compound, symmetry, system, theory, remark, result
bismuth chromium sulfide BiCrS₃, "P1̄, #2", -, r²SCAN+rVV10, -, cell parameter a 3.684 Å; lattice parameter b 6.625 Å; c lattice constant 8.976 Å
sodium carbide (NaC), "Immm, #71", "(010) face, 8.1 Å thin film", HSE12, -, CBM depth below vacuum 1.54 eV
sodium silver fluoride NaAgF₂, "C2/m, #12", "(100) face, 5.4 Å thin film", DFT-PBEsol, -, ionisation energy 5.79 eV
calcium platinum germanide CaPtGe, "P6̄2m, #189", "(101̄0) face, 6.1 Å thin film", rev-vdW-DF2, doubtful: it includes the strain energy of another functional's geometry, surface energy γ 1.13 J/m^2
tin platinum sulfide Sn₂PtS₆, "C2/m, #12", -, HSE06+D3, -, calculated band gap Eg 2.31 eV
scandium vanadium oxide Sc₂V₂O₇, "C2/m, #12", "sulfur at the oxygen position (2-fold site), doped with 7.14% sulfur", DFT-PBEsol, -, calculated widest gap in the density of states around EF 1.608 eV; calculated electronic gap between occupied and empty levels 0.264 eV
strontium gallium nitride Sr₆Ga₅N, "R3̄c, #167", "neutral gallium vacancy (3-fold site), 24 atoms per supercell, pure elements as reference", r²SCAN+D3(BJ), -, defect formation enthalpy ΔHf 1.70 eV
intermetallic Ba₂Ir₃AgSn₄, "C222, #21", "lead at the tin position (site 1 of 3), site fraction 1/12", DFT-PBEsol, -, energy of substitution 0.87 eV
silver bismuth antimonide Ag₄BiSb, "F4̄3m, #216", "neutral silver vacancy, simulation box of 24 atoms", DFT (LDA), -, average DOS within approximately ±0.4 eV of the Fermi level 0.400 states/eV per atom
barium zinc titanium selenide BaZnTiSe₄, "P4/nbm, #125", -, DFT-PBEsol, -, hole effective mass (harmonic mean over directions) 0.703 mₑ; Hill shear modulus 16.50 GPa; aggregate Young's modulus Y (VRH) 41.91 GPa; c11 53.42 GPa; c12 16.63 GPa
scandium niobium germanide Sc₉NbGe₆, "P3̄1m, #162", pair in the far arrangement, PET-MAD-S 1.6 (machine-learned potential), -, pair binding energy (negative = bound) -0.187 eV
intermetallic Sc₅ZrRu₆, "Immm, #71", "(001) face, 6.7 Å thin film", DFT-PBEsol, -, work function φ 4.27 eV
intermetallic Mo₅RuAgAl, "Pmm2, #25", "neutral oxygen interstitial, simulation box of 32 atoms", DFT-r2SCAN, -, average DOS within approximately ±0.4 eV of the Fermi level 0.541 states/eV per atom
In₄Ga₂AsSb₅, "P3m1, #156", "neutral antimony antisite on the indium site (site 1 of 4), 36 atoms per supercell, pure elements as reference", PET-OMat-S (machine-learned potential), -, defect formation enthalpy ΔHf 1.21 eV
InGa₄AsSb₄, "Cm, #8", "(010) face, 8.6 Å thin film", PET-MAD-S 1.6 (machine-learned potential), -, surface energy γ 0.52 J/m^2
intermetallic MgCoZn₁₁, "P1̄, #2", "neutral zinc vacancy (next to 1 Co, 1 Mg and 12 Zn), 26 atoms per supercell, pure elements as reference", DFT-r2SCAN, doubtful: a label or description may not fit the structure that was computed, defect formation enthalpy ΔHf 0.57 eV